Simulation summary

zinc-blende BeS (F-43m), -1% uniaxial strain along [110] by r2SCAN (remark: without LO-TO splitting) => highest optical phonon frequency at Γ 565 cm-1
D022 Pd$_{3}$V (I4/mmm) by HISS => electronic DOS in a window of about ±0.2 eV centered on the Fermi energy 0.270 states/eV per atom, spin polarization near the Fermi level -32.91 %, maximum spin magnetic moment on a single atom 2.444 Bohr magnetons
AlPtTa (F$\bar{4}$3m) by PET-MAD-S 1.6 (machine-learned potential) => modulus of rigidity (Hill average) 66.79 GPa, E$_{Hill}$ 177.4 GPa, c$_{11}$ 243.9 GPa, c$_{12}$ 136.2 GPa, c$_{44}$ 77.12 GPa, Poisson's ratio (Hill) 0.328
Pt$_{5}$SiSn (P4/mmm) by PBEsol => cell volume per atom 15.7 Å³/atom
GeInTe$_{2}$ (R$\bar{3}$m), under uniaxial strain of -0.5% in the [1$\bar{1}$00] direction by LDA (remark: without LO-TO splitting) => highest optical phonon frequency at Γ 150 cm-1
F$_{5}$Rb$_{2}$Sb (Cmcm) by PBEsol => ΔH$_{f}$ -2.63 eV per atom
TaRh (P4/mmm) by PBEsol => electronic DOS in a window of about ±0.4 eV centered on the Fermi energy 0.764 states/eV per atom
InYTe2 (R3m) by PBEsol => B$_{0}$ 32 GPa
CoGe$_{2}$NiSi$_{2}$ (R$\bar{3}$m) by PBEsol => ρ(300 K) 9.5 micro-ohm cm
Ba$_{2}$H$_{6}$Os (Fm$\bar{3}$m) by PET-OMat-S (machine-learned potential) => cell volume per atom 14.8 Å³/atom
ordered In0.5Ga0.25Al0.25P0.75Sb0.25 (Cm, no. 8), +1% biaxial strain in the (001) plane by mBJ => calculated minimum direct band gap 1.013 eV
EuZnSi (P63/mmc) by HSE06 (remark: without LO-TO splitting) => highest optical phonon frequency at Γ 300 cm-1